Computed values

r²SCAN+rVV10 gives (Zn, Si)-codoped w-GaN with Zn on 8.33% and Si on 8.33% of cation sites ((0001)-oriented film at 0% biaxial strain, single Ga40Zn4Si4N48 special quasirandom structure) a σ∥ (mean in-plane stress, tensile positive) of -0.1 GPa.
r²SCAN+rVV10 predicts that t-Hf0.5Zr0.5O2 (P42/nmc) (on a (011) polar-phase template at +1% epitaxial strain, in its own energetically favored orientation, one Hf16Zr16O64 quasirandom configuration) has a σ∥ (mean in-plane stress, tensile positive) of 3.4 GPa.
r²SCAN+rVV10 gives Hf0.5Zr0.5O2 in the tetragonal P42/nmc structure with Be replacing 3.12% of the cations, charge-balanced by vacancies on 1.56% of the O sites (on a (111) polar-phase template at 0% epitaxial strain, in its own energetically favored orientation, one Zr16Hf15BeO63 quasirandom configuration) a σ∥ (mean in-plane stress, tensile positive) of 0.0 GPa.